Q: What does r2SCAN give for Li3Ti3V5Co8Si8 (Pmm2)?
A: The average volume per atom is 12.4 Å3/atom.